Compound, Space group, System, Method, Remark, Result, observed
(110)-oriented Ir3Rh2 surface, I4/mmm, 3.8 Å thick film, r²SCAN, -, work function 5.53 eV, -
ZrP2O6F2, -, "neutral P vacancy in a sheet, 33-atom cell, from the pure elements", r2SCAN+D3(BJ)-ATM, -, defect formation energy 13.32 eV, -
awaruite (Ni3Fe), -, "Fe-site Hf (Hf_Fe), 1 out of 8", r2SCAN+rVV10, -, density of states within about 0.4 eV of the Fermi level 0.568 states/eV per atom; spin polarisation near the Fermi level -54.32 %; net spin moment of the cell 37.66 μB; largest spin moment on one atom 3.284 μB, -
arsenic triselenide (As2Se3), C2/m, "ultrathin sheet, 1-layer-thick film", PBEsol+D3(BJ), -, computed smallest direct gap 0.884 eV, "bulk As2Se3 (phase not stated): smallest direct gap 2.0 eV (single crystal, 300 K, optical absorption)"
CuPtF6, R-3, -, DFT-LDA, -, net moment 0.12 μB per atom, -
CsAgZrF6, P312, -, DD-r2SCANH, -, computed widest gap near the Fermi level 9.030 eV; computed gap between filled and empty levels 9.030 eV, -
MnAu5In, P4/mmm, "Ga substituting for In, 1 in 4", GGA-PBEsol, -, density of states within about 0.4 eV of the Fermi level 0.464 states/eV per atom; spin polarisation near the Fermi level -27.07 %; net spin moment of the cell 17.46 μB; largest spin moment on one atom 4.147 μB, -
(010)-oriented Sc6Au5Ag surface, Cmmm, 7.2 Å thick film, GGA-PBEsol, -, computed band gap 0.00 eV, -
InSbSe, Cm, -, r2SCAN+D3(BJ), -, computed widest gap near the Fermi level 1.215 eV; computed gap between filled and empty levels 1.215 eV, -
YLu7N4Bi4, I-42m, -, r²SCAN, -, energy of formation -1.46 eV per atom, -
(11-20)-oriented Y4N3 surface, R-3m, 6.9 Å thick film, HSE, -, work function 3.01 eV, -
ordered As2Sb2Te0.5Se2.5, P2/m, -, PET-MAD-S 1.6 (machine-learned potential), doubtful: it includes the strain energy of another functional's geometry, energy of formation -0.08 eV per atom, -
Ca2OsInO6, P2_1/c, "neutral O vacancy defect (Vac_O) (next to 1 Ca, 1 In and 1 Os), supercell size: 40 atoms, reference: pure elements", r2SCAN+rVV10, not the ground state, defect formation energy 4.80 eV, -
tantalum carbide (TaC), I4/mmm, "C-site B (B_C), 1-in-16 doping, with -1.6% equibiaxial strain parallel to (001)", GGA-PBEsol, -, density of states within about 0.4 eV of the Fermi level 0.310 states/eV per atom, -
Hf2Ni2Si3, P2_1/m, "Si-site Ge (Ge_Si) (3-fold site), 1 out of 12", r²SCAN, -, density of states within about 0.4 eV of the Fermi level 0.386 states/eV per atom, -
CaRh3Sn2, P6mm, -, AM05, -, density of states within about 0.4 eV of the Fermi level 0.531 states/eV per atom, -
(11-20)-oriented Ti3VC2P2 surface, P3m1, 7.8 Å thick film, WC, -, density of states within about 0.2 eV of the Fermi level 0.456 states/eV per atom, -
gadolinium tetraboride (GdB4), P4/mbm, "B-site C (C_B) (site 3 of 3), 1 out of 32", r²SCAN, -, substitution energy 1.44 eV, -
Cu3FeSe4, P-43m, -, HSE, -, largest spin moment on one atom 3.518 μB, -
KCO2H, Cmcm, -, HSE, -, volume 14.3 Å³ per atom, -
(100)-oriented SrAuZn3 surface, I4mm, 4.3 Å thick film, r2SCAN+SOC, -, work function 3.13 eV, -
AuCu3, P6_3/mmc, "Cu-site Ag (Ag_Cu), 1 out of 18", N12, doubtful: it includes the strain energy of another functional's geometry, substitution energy 0.29 eV, -
Pb5HgTe6, C2/m, -, revPBE0, doubtful, computed widest gap near the Fermi level 0.885 eV; computed gap between filled and empty levels 0.885 eV, -
VW5Mo6, Immm, "neutral Mo vacancy defect (Va_Mo) (next to 1 V and 7 W), supercell size: 24 atoms", HSE, -, density of states within about 0.4 eV of the Fermi level 0.402 states/eV per atom, -